Computed values

At the PET-OMat-S (machine-learned potential) level, a nickel dopant on a rhodium site (Ni_{Rh}) (13-fold site) in MoRh3Al2 (P4/mmm, no. 123) (1 of 12 replaced) shows a substitution energy of 0.79 eV. According to DFT-PBEsol, an antimony dopant on a ruthenium site (Sb_{Ru}) in CsCl-type RuSi (1 of 16 replaced) (remark: doubtful: two programs disagree under PBEsol) has a substitution energy of 6.31 eV. At the r²SCAN+rVV10 level, Mo substituting for Ti in Ti2Zn5Sn (Pbam) (1 in 8) shows a substitution energy of 0.99 eV. According to DFT (r2SCAN), a gold dopant on a beryllium site (Au_{Be}) in BeCdSe2 (Pmn21, no. 31) (1 of 8 replaced) has a substitution energy of 2.65 eV. At the BEEF-vdW level, P substituting for Sb (site 1 of 5) in InGa5AsSb5 (P3m1) (1 in 20) (remark: doubtful: it includes the strain energy of another functional's geometry) shows a substitution energy of -0.10 eV. According to DFT (r2SCAN), Sc substituting for Ti (site 2 of 2) in Ca3LaTi4O12 (Pm) (1 in 8) has a substitution energy of -1.08 eV. At the DFT (r2SCAN) level, a chlorine dopant on an oxygen site (Cl_{O}) (next to 2 Bi and 2 In) in In2BiO5 (C2/c, no. 15) (1 of 20 replaced) shows a substitution energy of 0.94 eV. At the DFT-PBEsol level, N substituting for P (site 4 of 8) in Ga5Al3P8 (Cm) (1 in 16) shows a substitution energy of 0.66 eV. At the DFT-PBEsol level, Mo substituting for Ta in A15 Ta3Au (Pm-3n) (1 in 24) shows a substitution energy of 0.13 eV. At the DFT (r2SCAN) level, an antimony dopant on a selenium site (Sb_{Se}) in CuIn2AsSe2 (I-4m2, no. 119) (1 of 10 replaced) shows a substitution energy of 1.54 eV. According to hybrid DFT (HSE06), Ta substituting for Zr in Zr2NiZn3 (P63/mmc) (1 in 12) has a substitution energy of 0.97 eV. At the DFT (r2SCAN) level, a platinum dopant on a gold site (Pt_{Au}) in Mg2Y3Au2AgIn (Cm, no. 8) (1 of 6 replaced) shows a substitution energy of -0.76 eV. According to optB86b-vdW, Sn substituting for V in ZnV2O4 (I41/amd) (1 in 8) (remark: doubtful: it includes the strain energy of another functional's geometry) has a substitution energy of 3.09 eV. According to DFT (r2SCAN), a lithium dopant on a mercury site (Li_{Hg}) (site 2 of 3) in CdHg3Te4 (R3m, no. 160) (1 of 12 replaced) has a substitution energy of -0.97 eV. According to hybrid DFT (HSE06), Bi substituting for Sn (site 1 of 3) in Ir5Sn7 (I4mm) (1 in 21) has a substitution energy of 0.61 eV. According to SG4, a gallium dopant on an aluminum site (Ga_{Al}) in SrAl2P2 (P63/mmc, no. 194) (1 of 12 replaced) has a substitution energy of 0.03 eV.